First-principles data

Au4In3Sb3 (space group P3m1) was studied in r²SCAN, where its density of states at the Fermi level equals 0.33 per eV per atom.